crystal, system, theory, remark, isotropic ³¹P hyperfine coupling a [MHz], axial ³¹P hyperfine coupling b (A∥ = a + 2b) [MHz]
zinc-blende InP, "P-C pair (PIn–CP), charge 0, spin 1/2, about Cs symmetry, nucleus: P with 1 C at 1.79 Å and 2 P at 2.37 to 2.38 Å, part of the defect, 2.6 Å from the atom with the most spin", PBEsol on HSE06 geometries, the isotropic part lacks core polarization; in a test radical the isotropic part was over 25% off the all-electron value, 1916, 28.7